First-principles data

When chalcopyrite LiInTe2 in I-42d (+1.6% biaxial strain in the (110) plane) is calculated with r2SCAN meta-GGA, the strain-induced change in total energy is 2.576 meV/atom and the average in-plane stress (tensile positive) is 0.764 GPa.
We ran r2SCAN meta-GGA on CuCaF$_6$ in R-3 ((0001) in-plane biaxial strain of -0.8%) and found that its magnetization M is 0.1 μ_B/atom.